Task: estimate the PBEsol result for diffusion of the interstitial H along the Σ3 (111)[1-10] symmetric tilt grain boundary in CsCl-type RhAl (remark: not checked against measurements).
Answer: defect segregation energy with respect to bulk RhAl (negative = bound) -0.99 eV